Simulation summary

We ran DFT-HSE06 on C on a lattice site (CGe) in diamond-cubic Ge [Fd-3m] (neutral) and found that its carbon–germanium distance for the 4 closest germanium neighbors is 2.12 angstrom and its harmonic carbon–germanium stretch constant for the 4 closest germanium atoms is 4.8 eV/Å². We ran optB86b-vdW on an R-type WS2 homobilayer switching from AbA BcB to AbA CaC stacking by interlayer sliding (at -4% biaxial strain, sites lettered from the bottom, anions in capitals) (remark: not checked against measurements; sensitive to the choice of valence shells) and found that its γDW (shear, Frenkel-Kontorova) is 1.036 eV/nm, its tensile domain wall energy (Frenkel-Kontorova model) is 1.638 eV/nm and its tensile domain wall thickness in the FK model is 8.03 nm. When a Zn atom (bonded to 3 O at 1.87 to 2.04 Å) in a-InGaZnO4 (low density, 5.53 g/cc) (defect-free, quenched sample 8) is calculated with HSE06 on r2SCAN geometries (remark: such values missed their lab check; a learned potential made the glass; the sign means little, as η is near 1), the ⁶⁷Zn NMR quadrupolar coupling parameter C_Q is 46.8 MHz. We ran a collision-limit estimate on ωB97M-V//PBE0-D3(BJ) on the gas-phase reaction Ir(acac)(chd) → Ir(chd) + acac (acac: acetylacetonato, chd: 1,3-cyclohexadiene) (remark: not checked against measurements) and found that its log10 of an upper bound on the high-pressure rate constant in s⁻¹ at 200 °C is -33.7, its log10 of an upper bound on the high-pressure rate constant in s⁻¹ at 300 °C is -24.1 and its log10 of an upper bound on the high-pressure rate constant in s⁻¹ at 400 °C is -17.3. We ran DFT-r2SCAN on the 12 non-hydroxyl O atoms (those within 4 Å of the defect) at interstitial H (charge -1; as a hydroxyl; nearest metals Zn at 2.5 Å, Zn at 2.6 Å, Ga at 2.7 Å, In at 2.8 Å and Ga at 3.0 Å) in a-InGaZnO (In:Ga:Zn = 2:1:1) (remark: not checked against measurements; a learned potential made the glass; the structure isn't a minimum in HSE06; metals trap two of the electrons, and in HSE06 such forms are almost never as stable as charge +1; includes a lasting rearrangement of the glass; without the cell's charged background, about 0.2 eV higher per unit of positive charge) and found that its site-averaged initial-state O 1s CLBE shift relative to the same sites without the defect is 0.00 eV. We ran ωB97X-D3(BJ) on the formation of Ni(SiH2Cl)Cl(PF3)3 from Ni(PF3)3 and SiH2Cl2 by gas-phase oxidative addition and found that its Hirshfeld atomic charge on nickel in reactant 1 is -0.19 e, its Si–Cl interatomic distance for the bond undergoing reaction in the second reactant is 2.04 angstrom, its Mayer bond order of the second reactant's reacting silicon–chlorine bond is 1.18 and its Hirshfeld charge on Si in the second reactant is 0.35 e. When a Re-on-Si substitution (ReSi) in beta-Si3N4 (net spin 0 μB at charge -3 and 1 μB at charge -4) is calculated with DFT-HSE06 (remark: one charge is never the lowest (negative U); an unsure charge correction; such energies were too low in their lab check), the vertical electron photoionization energy of the defect in charge state -4 is 1.50 eV and the classical (Franck-Condon) emission energy for radiative hole capture at charge -4 is 4.27 eV. When the gas-phase reaction AlEt2Cl → AlEt2 + Cl is calculated with r2SCAN-D4//PBE0-D3(BJ) (remark: not checked against measurements), the DH_298 (bond dissociation enthalpy) is 505.3 kJ/mol. We ran BEEF-vdW on rescaled rev-vdW-DF2 geometries on Co/Si-terminated CoSi(100) with one Si atom 0.6 Å below the surface replaced by Br (Br relaxes off the site) (remark: the same calculation in rev-vdW-DF2 missed its lab check on pure metals; the clean slab may be magnetic) and found that its substitution energy ΔE_sub (Br source: HBr gas minus 0.5 H2, Si sink: solid Si) is 0.97 eV. We ran DFT-r2SCAN on Al-site Sb at the (111) ISF in AlAs [F-43m] (charge 0) (remark: not checked against measurements) and found that its E_seg at the site nearest the fault plane, negative for binding is -0.220 eV and its change in fault energy per 1% of sites, estimated for a dilute random solid solution is -4.0 mJ/m². When the removal of one surface atom as AlCl3(g) on restructured a-Al2O3 with OH groups after adsorption of 3.6 HCl molecules per nm² (1.11 nm² cell) is calculated with r2SCAN+rVV10 (remark: not checked against measurements; a rebuilt layer, which a real surface needn't reach; an upper bound; one patch of a glass that a learned potential made), the removal energy of the most easily removed site found, with surface species providing any ligands is 3.48 eV. We ran DFT-r2SCAN on an O atom (bonded to 1 In and 3 Zn; 2.74 Å from the defect) at an O vacancy (charge +2; the missing O was bonded to 2 In and 2 Zn; nearest metals In at 2.2 Å, Zn at 2.3 Å, Zn at 2.4 Å, In at 2.6 Å and Zn at 3.4 Å) in indium zinc oxide (amorphous, 1 In per 2 Zn) (remark: such values missed their lab check; a learned potential made the glass; includes a lasting rearrangement of the glass) and found that its oxygen-17 quadrupolar coupling C_Q is -2.79 MHz and its electric field gradient asymmetry parameter is 0.80.